DFT results

| Formula | Theory | Remark | net Bader charge of the adsorbate [e] | ΔΦ upon adsorption (1 adsorbate per 1.35 nm²) [eV] | Highest adsorbate normal-mode frequency (harmonic approximation) [cm-1] |
|---|---|---|---|---|---|
| SiH2(ads) on Ru(10-15) | rev-vdW-DF2 | some starts fell apart, so it may be short-lived | 0.09 | 0.00 | 1419 |